| Formula | Case | Method | Remark | Ground-state QTAIM charge of Si [e] | net Bader charge of the core-ionized silicon atom, core-hole charge included [e] | Bader electrons gained by the adsorbate upon core-hole creation (overestimates the charge transfer) |
|---|---|---|---|---|---|---|
| bare GaN (10-10) substrate | Si atom (bonded to N and 3 C) of intact adsorbed SiMe3(NMe2), coverage 1.01 per nm² | r2SCAN on r2SCAN+rVV10 geometries | at best metastable, as a reacted form is lower | 2.83 | 1.99 | 0.16 |